Within rMS-RPBEl, Mo$_{2}$SSe$_{2}$Te (P3m1) (fixed Sn$_{2}$SSe$_{2}$Te cell) is found to have a net magnetic moment of 0.67 μB per atom.
CdPdRhSc (F$\bar{4}$3m) (fixed ScRhNiCd cell) was studied in HISS, where its lowest optical phonon at the zone centre (negative if imaginary) equals 164.1 cm⁻¹.